Crystal  Symmetry  Method  C$_{abs}$/V of a small sphere in water (400–700 nm) [μm²/μm³]  C$_{abs}$/V of a small sphere in water (700–1350 nm) [μm²/μm³]
PdNb$_2$  P4/nmm  r2SCAN  11  3.9
Au$_3$Pd$_4$YO$_{12}$  Im-3  r2SCAN  17  13